{"compound": "Ca2RuPdH6", "space_group": "#225", "system": "temperature: 600, bands: hse06", "method": "Boltzmann transport at a constant relaxation time (r2SCAN's bands fitted to HSE06's, with spin-orbit coupling)", "thermopower of the undoped material at 600 K [μV/K]": 183}
{"compound": "Cu3HfO4", "space_group": "C2/m", "system": "gap: HSE06, wavelength: 193, period: 100, width: 30, height: 150", "method": "Meep, on r2SCAN with the gap of HSE06", "wire-grid PER at 193 nm [dB]": 25.9, "wire grid polarizer transmission (193 nm) [%]": 29}
{"compound": "W4Mo3Te6S8", "space_group": "#147", "method": "r2SCAN+rVV10", "ΔE_f [eV atom⁻¹]": -0.6}
{"compound": "ZrSn3O8", "space_group": "#71", "system": "temperature: 300", "method": "Boltzmann equation in r2SCAN", "κ_l,avg (300 K, phonon BTE, r2SCAN) [W/mK]": 28.22, "lowest principal lattice thermal conductivity at 300 K from the phonon Boltzmann equation with r2SCAN force constants [W/mK]": 25.43, "κ_L anisotropy (max/min) at 300 K from the r²SCAN phonon BTE": 1.32, "mean fractional phonon linewidth at T = 300 K from r²SCAN Boltzmann transport calculations [%]": 1.00, "r2SCAN BTE coherent share of κ_lat at 300 K [%]": 1.00}
{"compound": "AgAl3As2Te2", "space_group": "#115", "method": "r2SCAN+rVV10", "calculated density [g cm⁻³]": 4.69, "energy relative to competing phases [meV atom⁻¹]": 32, "cohesive energy [eV atom⁻¹]": 3.66}
{"compound": "BaMn2OTe2", "space_group": "#59", "method": "r2SCAN+rVV10", "bulk modulus [GPa]": 41}
{"compound": "Mg3VS4", "space_group": "P4/mmm", "system": "temperature: 300, grain: 20", "method": "Boltzmann equation in r2SCAN+rVV10", "mean fractional phonon linewidth at T = 300 K from r²SCAN Boltzmann transport calculations [%]": 1.06, "r2SCAN BTE coherent share of κ_lat at 300 K [%]": 2.25}
{"compound": "Mg13GeO12", "space_group": "#166", "method": "DFT-r2SCAN", "calculated density [g cm⁻³]": 3.73, "energy relative to competing phases [meV atom⁻¹]": 40, "cohesive energy [eV atom⁻¹]": 5.04, "Fermi-level density of states [per eV per atom]": 0.02}
{"compound": "C2ON2", "space_group": "Pbcn", "method": "DFT-r2SCAN", "calculated density [g cm⁻³]": 3.42, "energy relative to competing phases [meV atom⁻¹]": 449, "cohesive energy [eV atom⁻¹]": 5.50}
{"compound": "K2GeH2", "space_group": "#11", "method": "DFT-r2SCAN", "computed band gap E_g [eV]": 1.5}
{"compound": "BeSiS3", "space_group": "P42/mnm", "method": "DFT-r2SCAN", "R(58.4 nm) from TDDFT [%]": 15.0, "R(30.4 nm) from TDDFT [%]": 0.29, "attenuation length at a wavelength of 58.4 nm from time-dependent DFT [nm]": 16.0, "attenuation length at a wavelength of 30.4 nm from time-dependent DFT [nm]": 291.3}
{"compound": "Sc6O5N", "space_group": "#164", "method": "DFT-PBEsol", "electron-phonon-coupling-weighted log-average phonon energy [meV]": 29.8, "λ_L (clean limit) [nm]": 44, "coherence length ξ of the defect-free superconductor [nm]": 70, "relative spread of the superconducting gap Δ_k across the Fermi surface [%]": 51, "electron–phonon coupling constant times mean square phonon energy [meV²]": 820}
{"compound": "Ta2Ru4CdSn", "space_group": "#123", "method": "r2SCAN+rVV10", "bulk modulus [GPa]": 250}
{"compound": "Fe4O3F5", "space_group": "#63", "method": "r2SCAN+U", "r2SCAN+U BTE phonon MFP at 50% thermal conductivity accumulation at 300 K [nm]": 18.6, "relative weight of four-phonon processes in the scattering of heat-conducting phonons at 300 K (r2SCAN+U Boltzmann transport) [%]": 9.1, "κ_L/κ_L,bulk for 50 nm grains at 300 K (r2SCAN+U) [%]": 70}
{"compound": "Cu3ScIn2O6", "space_group": "#193", "method": "r2SCAN+U", "ΔE_f [eV atom⁻¹]": -1.8}
{"compound": "KLi2TaTe4", "space_group": "I-42m", "method": "HSE06+D3", "computed minimum direct band gap [eV]": 1.61, "calculated density [g cm⁻³]": 4.99, "energy relative to competing phases [meV atom⁻¹]": 207}
{"compound": "Li2LaScCd2Sb4", "space_group": "#164", "method": "DFT-PBEsol", "ΔE_f [eV atom⁻¹]": -0.6}
{"compound": "Ni3WO6", "space_group": "#146", "method": "r2SCAN+U", "bulk modulus [GPa]": 182}
{"compound": "ordered Sb2Se2.5S0.5", "space_group": "#160", "system": "temperature: 600, bands: hse06, carriers: holes, doping: 19", "method": "AMSET without the carriers' screening of phonons (r2SCAN's bands fitted to HSE06's, with spin-orbit coupling)", "p-type carrier mobility at 600 K computed with AMSET [cm² V⁻¹ s⁻¹]": 27, "second-best-axis μ_p at 600 K computed with AMSET [cm² V⁻¹ s⁻¹]": 33, "POP share of the total hole scattering rate at 600 K (pure crystal) [%]": 90, "1/τ_POP (holes, pure crystal, 600 K) [per ps]": 109.5, "μ_h (p = 10¹⁹ cm⁻³, 600 K, AMSET) [cm² V⁻¹ s⁻¹]": 25, "p-type conductivity at p = 10¹⁹ cm⁻³ and 600 K (AMSET) [S/cm]": 41}
{"compound": "LiFeF4", "space_group": "#14", "method": "r2SCAN+U", "calculated density [g cm⁻³]": 3.53, "energy relative to competing phases [meV atom⁻¹]": 9}
{"compound": "TiBeSi", "space_group": "#194", "system": "(11-24) facet", "method": "DFT-r2SCAN", "electron work function [eV]": 4.4}
{"compound": "K2PdV2O7", "space_group": "#15", "method": "r2SCAN+rVV10", "volume [Å³ per atom]": 15}
{"compound": "B4C", "space_group": "#8", "method": "DFT-r2SCAN", "lattice contribution to the thermal conductivity along a at 300 K (Boltzmann transport, r2SCAN functional) [W/mK]": 148.56, "κ_L along b at 300 K (r2SCAN, phonon BTE) [W/mK]": 152.75, "κ_ph ∥ c (300 K, BTE, r2SCAN) [W/mK]": 152.26, "Λ at κ_cum/κ_L = 0.5 (r2SCAN phonon BTE, 300 K) [nm]": 393.8, "Tr(κ_L)/3 of the isotopically pure material at 300 K (BTE, r2SCAN functional) [W/mK]": 176.29, "fractional four-phonon contribution to the inverse lifetime of heat-carrying phonons at 300 K from Boltzmann transport theory at the r2SCAN level [%]": 0.8, "measured": "B4C (rhombohedral, R-3m): thermal conductivity = 27.2 W/(m K); B4C (trigonal, R-3m): thermal conductivity = 29 W/(m K)"}
{"compound": "CuAu2TaTeSe3", "space_group": "#8", "method": "DFT-r2SCAN", "computed minimum direct band gap [eV]": 1.52}